1. FeBi2SnO6 [Cm]: BLYP (remark: not the ground state) magnetic moment 0.40 μB/atom
2. FeCo2Pt2 [I4/mmm], using the FeCo2Ni2 cell parameters: TPSS magnetic moment 1.19 μB/atom
3. HfVS4 [Pc]: GGA-PBEsol magnetic moment 0.17 μB/atom
4. Mn2NiO3 [P-3m1]: optB88-vdW magnetic moment 0.00 μB/atom